First-principles data

[DFT-r2SCAN] Ti6SnBi (space group Pm-3): Fermi-level DOS including spin-orbit effects = 0.96 per eV per atom
[DFT-r2SCAN] Y8RhAu2 (space group C2/m): Fermi-level DOS including spin-orbit effects = 0.64 per eV per atom